Calculated properties

We ran DD-RSH-CAM on As on Cd's site in wurtzite CdSe (P63mc) (remark: a charge may not be stable; a further charge may be stable) and found that its maximum stable charge state is 3 e. We ran HSE06 on r2SCAN geometries on a Zn atom (bonded to 4 O; 2.97 Å from the defect) at an O vacancy (charge +2; the missing O was bonded to 1 In, 1 Ga and 1 Zn; nearest metals Zn at 2.1 Å, Ga at 2.4 Å, In at 2.5 Å, In at 3.0 Å and Zn at 3.0 Å) in amorphous InGaZnO_x (In/Ga/Zn molar ratio 4/2/3) (remark: such values missed their lab check; a learned potential made the glass) and found that its ⁶⁷Zn NQCC (C_Q) is 27.9 MHz. When the gas-phase reaction NiCl2(NH3) → NiCl2 + NH3 is calculated with CCSD(T)//PBE0-D3(BJ) (remark: the program warned about an electronic state), the reaction enthalpy for bond cleavage at 298 K is 134.1 kJ/mol. When a surface O atom (bonded to Si, and to Hf of the adsorbate; 0.7 Å below the adsorbate-free surface's top heavy atom; one of 2 alike) beside the adsorbed product of the step O-H* + O-Hf(MeCp)2(OMe)* → (O)2Hf(MeCp)2* + MeOH (earlier: Hf(MeCp)2Me(OMe) binds at O-H and loses Me as CH4) on amorphous SiO<sub>2</sub> with a surface OH density of 4.1 nm⁻² (coverage 0.69 × 10¹⁴ cm⁻²) is calculated with PBEsol ΔSCF on r2SCAN+rVV10 geometries (remark: its lab check passed, but had no case like this; one small patch, and a learned potential made the glass; the surface is metastable, as it has a lower form; the product may have lower forms), the O 1s XPS binding energy referred to the vacuum level of the surface before adsorption and calibrated to a single measured peak is 536.53 eV and the ΔBE(O 1s) vs. the substrate peak is -1.63 eV. We ran r2SCAN+rVV10 on a single Mo adatom on Cu(100) with a quarter monolayer of Cl (remark: not checked against measurements; a lower route may have been missed; the added element's arrangement is assumed) and found that its lowest hopping diffusion barrier is 0.640 eV. When a 5-layer stack of WSe2 in AbA BcB CbC AcA CbC stacking (sites lettered from the bottom, anions in capitals) is calculated with rev-vdW-DF2 (remark: not checked against measurements), the lattice parameter fixed to that of the isolated monolayer is 3.299 Å, the interlayer binding energy per interface is 22.63 meV/Å^2, the Δφ (electrostatic potential in vacuum, above minus below) is -53.2 mV and the out-of-plane 2D polarization (positive upward) is -0.471 pC/m. We ran r2SCAN+rVV10 on the etch step *PtF4 + *F → PtF5(g) (the Pt is an adatom, and takes F from the terrace) on Pt(111) with a terrace F coverage of 3.7 nm⁻² (1.07 nm² surface cell) (remark: not checked against measurements; other bonds change too) and found that its reaction energy excluding product desorption is 0.03 eV. We ran transition-state theory on optB88-vdW//r2SCAN+rVV10 on (tert-butyl)(dimethylamino)dimethylsilane adsorbed on amorphous Si<sub>3</sub>N<sub>4</sub> with 4.3 NH<sub>2</sub> and 4.3 NH per 100 Å² of surface (1.16 nm² supercell) (remark: not checked against measurements; one patch of a glass that a learned potential made; the slab has a lower form) and found that its Arrhenius E<sub>a</sub> for molecular desorption at 250 °C is 0.75 eV, its log10 of the molecular desorption rate constant in s⁻¹ at 150 °C is 9.5, its log10 of the molecular desorption rate constant in s⁻¹ at 250 °C is 11.2, its log10 of the molecular desorption rate constant in s⁻¹ at 350 °C is 12.4 and its log10 of the molecular desorption rate constant in s⁻¹ at 450 °C is 13.2. We ran transition-state theory on optB88-vdW//r2SCAN+rVV10 on the reaction [C6H5N]H* + AlEt3 → [C6H5N]AlEt2* + C2H6 (AlEt3 = triethylaluminium) at a full inhibitor layer of aniline (bound by aniline → C6H6N* + ½ H2; 2.6 per nm²) on bare (110) face of molybdenum (1.54 nm² supercell, gas pressure 10 Pa) (remark: not checked against measurements; with estimated vibrations) and found that its log10 of the net turnover frequency in s⁻¹ at 150 °C, neglecting competing reactions is -2.3, its log10 of the net turnover frequency in s⁻¹ at 250 °C, neglecting competing reactions is -2.4 and its log10 of the net turnover frequency in s⁻¹ at 350 °C, neglecting competing reactions is -2.4. We ran LAK on r2SCAN geometries on an O atom (neighbours Ga at 1.88 Å (which has 4 O), Zn at 1.91 Å (5 O), In at 2.06 Å (5 O); 2.45 Å from the defect) at an O vacancy holding one H (charge -1; as H on metal; the missing O was bonded to 1 In, 1 Ga and 2 Zn; nearest metals Zn at 1.9 Å, Ga at 1.9 Å, In at 2.3 Å, Zn at 2.4 Å and Ga at 3.5 Å) in low-density amorphous InGaZnO<sub>4</sub> (5.53 g/cm³) (remark: such values missed their lab check; a learned potential made the glass; it may ionize in a larger cell; metals trap two of the electrons, and in HSE06 such forms are almost never as stable as charge +1) and found that its ¹⁷O C_Q is 5.55 MHz and its quadrupolar asymmetry parameter η<sub>Q</sub> is 0.18. When gaseous Nb(NtBu)H3 (name: (tert-butylimido)trihydridoniobium) is calculated with CCSD(T)//ωB97X-D3(BJ) (remark: not checked against measurements), the IE_v is 10.03 eV, the ionization energy (adiabatic, cation rearranged) is 7.78 eV, the vertical electron affinity is 0.51 eV, the adiabatic EA is 1.01 eV and the anion VDE is 1.31 eV. We ran DFT-PBEsol on a nearest-neighbor V<sub>Al</sub>–Pt<sub>Al</sub> pair in fcc aluminum (in the lowest-energy configuration along its migration path) (remark: this method missed its lab check) and found that its P<sub>min</sub>, lowest principal value of the elastic dipole tensor P<sub>ij</sub> (P > 0 for expansion) is -7.8 eV, its P<sub>2</sub>, elastic dipole tensor eigenvalue with P<sub>1</sub> ≤ P<sub>2</sub> ≤ P<sub>3</sub> (positive for expansion) is -5.1 eV and its largest eigenvalue of the defect force-dipole tensor (positive when the defect expands the lattice) is -5.1 eV. We ran transition-state theory on rev-vdW-DF2//r2SCAN+rVV10 on tetrakis(dimethylamido)hafnium adsorbed on a full inhibitor layer of butanal (bound by butanal → C4H7O* + ½ H2; 3.8 per nm²) on bare (0001) face of ruthenium (1.57 nm² supercell, gas pressure 10 Pa) (remark: not checked against measurements; with estimated vibrations) and found that its log10 of the equilibrium site occupancy (fraction of sites) by the intact molecule at 250 °C, neglecting reactions is -10.0. We ran DFT-PBEsol on ZrO<sub>2</sub>:(Lu,Nb) in the polar Pca2₁ phase, on 6.25% and 6.25% of cation sites respectively (cell and ions relaxed to zero stress, single Zr<sub>28</sub>Lu<sub>2</sub>Nb<sub>2</sub>O<sub>64</sub> SQS cell) (remark: not checked against measurements) and found that its unit-cell parameter a is 5.257 Å, its b-axis lattice parameter is 5.051 Å and its unit-cell dimension along the c axis is 5.073 Å. We ran PBEsol ΔSCF on HSE06 geometries on an O atom (bonded to 3 Al at 1.78 to 1.93 Å; 2.3 Å from the defect's centre; 4.6 Å into the amorphous Al2O3 from the interface) at an O vacancy (charge 0; 5.4 Å into the amorphous Al2O3 from the interface) in a stack of amorphous Al2O3 on β-Ga2O3(-201) (remark: atoms' shifts narrowly missed their lab check; one small model of the interface; the glass has partly ordered; includes this model's interface dipole) and found that its core-level O 1s binding-energy shift (relative to the mean line inside the β-Ga2O3 without the defect) is -0.49 eV, its initial-state part of the O 1s shift (relative to the mean line inside the β-Ga2O3 without the defect) is -1.19 eV and its final-state (screening) part of the O 1s shift (relative to the mean line inside the β-Ga2O3 without the defect) is 0.70 eV. When the Si vacancy on Pd/Si-terminated Fe2P-type Pd2Si(11-21) (top atoms shifted to the lowest form found in the cut's own cell) is calculated with DFT-r2SCAN (remark: this method missed its lab check on pure metals' adatoms; a lower path may exist; may depend on the cell's size; the crystal distorts easily, so it may depend on the cell), the barrier height for migration along the [11-2] direction is 2.23 eV and the ΔE<sub>f</sub> + ΔE<sub>m</sub> for diffusive transport along [11-2], stoichiometric crystal at 300 °C is 3.10 eV. When the aqueous equilibrium [Co(H2O)6]²⁺ + C2H6O2 ⇌ [Co(C2H6O2)(H2O)4]²⁺ + 2 H2O (ligand, in any protonation state: ethylene glycol) is calculated with PBE0-D3(BJ)/SMD//B3LYP-D4 with 12 explicit outer waters (remark: the same calculation in ωB97M-V/SMD missed its lab check; the method's mean absolute error on like measurements is 2.2 log units; a structure keeps a stray imaginary mode), the log10 K<sub>assoc</sub> at T = 25 °C is 1.4. When Y on Zr's site next to interstitial H in HfZrO4 (Pc) (polar orthorhombic phase, Hf and Zr in alternate (001) planes, charge 0, atom: O with 1 H at 0.98 Å, 2 Hf at 2.14 to 2.22 Å and 1 Y at 2.41 Å, 1.0 Å from the defect) is calculated with DFT-r2SCAN, the QTAIM atomic charge of O in the ground state is -1.36 e and the O Bader charge variation ΔQ with respect to the perfect lattice is -0.04 e. We ran HSE06 on r2SCAN+rVV10 geometries on HfO<sub>2</sub>:Lu (Pca2₁, 18.8% cation-site substitution, 4.69% of O sites vacant for charge balance) (zero stress, single Hf<sub>26</sub>Lu<sub>6</sub>O<sub>61</sub> SQS cell, homogeneous polarization switching with polar and spacer layers interchanged) (remark: the polar phase is strongly distorted; a more distorted form of the stress-free polar phase is lower) and found that its calculated band gap (at the transition state) is 5.3 eV. We ran LAK on r2SCAN geometries on an O atom (bonded to 4 In; 2.99 Å from the defect) at an O vacancy holding one H (charge -1; as H on metal; the missing O was bonded to 2 In and 1 Ga; nearest metals In at 1.7 Å, In at 1.8 Å, In at 2.1 Å, In at 3.0 Å and In at 3.6 Å) in amorphous In-Ga-Zn oxide (In:Ga:Zn = 4:1:1) (remark: such values missed their lab check; a learned potential made the glass; it may ionize in a larger cell; metals trap two of the electrons, and in HSE06 such forms are almost never as stable as charge +1) and found that its ¹⁷O C_Q is 1.95 MHz. We ran rev-vdW-DF2 on Al(iPr-amd)I adsorbed on Al-terminated θ-CuAl2(001) (iPr-amd: N,N'-diisopropylacetamidinate) and found that its shortest Al-Al bond length at the adsorbate/surface interface is 2.53 Å, its minimum adsorbate–surface C–Al distance is 2.10 Å, its minimum adsorbate–surface N–Al distance is 2.02 Å, its length of the Al–C bond in the adsorbed state is 2.50 Å, its largest C-C bond length inside the adsorbate is 1.53 Å and its max. Al-N bond length (adsorbate) is 1.97 Å. When interstitial hydrogen near the interface between Si<sub>4</sub>O<sub>5</sub>N<sub>2</sub> and Si(001) (8.2 Å from interface 2 into the Si, q = +1: bonded to 2 Si, q = -1: bonded to 1 Si) is calculated with DFT-r2SCAN (remark: one site in one model; the same calculation in HSE06 missed its lab check), the E<sub>t</sub> − E<sub>v</sub> (+1/-1), Si is 0.60 eV. When V<sub>O</sub> in cubic scandium oxide (Ia-3) (lowest-energy configuration for each charge state) is calculated with DFT-HSE06 (remark: the supercell may bias an open shell's anisotropy; not checked against measurements), the (+2/+1) charge transition level above the VBM at -1.5% hydrostatic volume change is 3.408 eV, the (+2/+1) charge transition level above the VBM at +1.5% hydrostatic volume change is 3.494 eV, the ε(+2/+1) − E<sub>VBM</sub> at -2% (001) biaxial strain, lowest-energy orientation is 3.341 eV, the ε(+2/+1) − E<sub>VBM</sub> at +2% (001) biaxial strain, lowest-energy orientation is 3.440 eV, the (+2/+1) charge transition level above the VBM at -1% strain under uniaxial stress along [110], most favorable defect orientation is 3.442 eV and the (+2/+1) charge transition level above the VBM at +1% strain under uniaxial stress along [110], most favorable defect orientation is 3.461 eV. When a surface Hf atom (bonded to 6 O, and to O of the adsorbate; 1.8 Å below the adsorbate-free surface's top heavy atom) beside the adsorbed product of the step O-MoF5* + H2O → O-MoF4(OH)* + HF (earlier: MoF6 binds at O-H and loses F as HF) on OH-terminated m-HfO<sub>2</sub>(-111) (terminal OH: 2.3 nm⁻², bridging OH: 2.3 nm⁻²) (coverage 0.76 × 10¹⁴ cm⁻²) is calculated with HSE06 ΔSCF on r2SCAN+rVV10 geometries (remark: its lab check passed, but had no case like this; its calibration, in a metal, may not carry over; the product may have lower forms; less sure for a transition metal in a compound), the Hf 4f7/2 XPS binding energy referred to the vacuum level of the surface before adsorption and calibrated to a single measured peak is 21.49 eV. We ran PBE0-D3(BJ)//ωB97X-D3(BJ) on the gas-phase dissociative ionization e⁻ + Ru(CO)3(py) → Ru(CO)2(py)⁺ + CO + 2 e⁻ (py: pyridine) (remark: not checked against measurements) and found that its thermochemical onset at 0 K is 8.02 eV. We ran r2SCAN+rVV10//rev-vdW-DF2 on CN* ⟶ C* + N* on NbSi<sub>2</sub>(10-12) with Si termination (remark: not checked against measurements; the surface itself rearranges) and found that its ΔE of reaction with adsorbates at infinite separation is -0.48 eV. When the gas-phase reaction NH2CH2CH2NH2 → CH2CH2NH2 + NH2 is calculated with RPBE//PBE0-D3(BJ) (remark: not checked against measurements), the enthalpy change for the reaction at 298 K is 316.7 kJ/mol. We ran LAK + defect scattering theory on C<sub>Si</sub> in titanium monosilicide (Pnma) (remark: not checked against measurements; only the initial slope, as a whole at.% may add far less) and found that its direction-averaged residual resistivity per atomic percent in the dilute limit is 7.68 μΩ cm per at.%. When polar o-HfO<sub>2</sub> with 12.5% of the cations replaced by Ce ((111) film, +2% biaxial strain, Hf<sub>28</sub>Ce<sub>4</sub>O<sub>64</sub> SQS cell, single domain, axis 1 = long axis, axis 3 ∥ P (fluorite reference)) is calculated with DFT-r2SCAN (remark: not checked against measurements), the d33,f (clamped film, out-of-plane) is -1.85 pm/V. When an O atom (bonded to 4 Zn at 1.86 to 2.36 Å) in amorphous InGaZnO_x (In/Ga/Zn molar ratio 1/1/4) (non-defective cell, melt-quench realization 2) is calculated with r2SCAN with semicore states (remark: such values missed their lab check; a learned potential made the glass), the ¹⁷O C_Q is -2.35 MHz. When the gas-phase dissociative electron attachment e⁻ + HtBu-amd → (CH3)3CNHC(CH2)NC(CH3)3⁻ + H (parent molecule: N,N'-di-tert-butylacetamidine) is calculated with PBE0-D3(BJ)//ωB97X-D3(BJ) (remark: not checked against measurements), the thermochemical onset at 0 K is 2.67 eV. When molybdenum diphosphide (Cmc2<sub>1</sub>) (at the r2SCAN equilibrium geometry, lattice constants ordered a < c < b) is calculated with DFT-r2SCAN, the G/A (ballistic) across (001) is 0.184 ×10¹⁵ S/m², the G/A (ballistic) across (100) is 0.165 ×10¹⁵ S/m², the G/A (ballistic) across (010) is 0.0916 ×10¹⁵ S/m², the G/A (ballistic) across (110) is 0.162 ×10¹⁵ S/m², the G/A (ballistic) across (101) is 0.168 ×10¹⁵ S/m² and the G/A (ballistic) across (011) is 0.178 ×10¹⁵ S/m².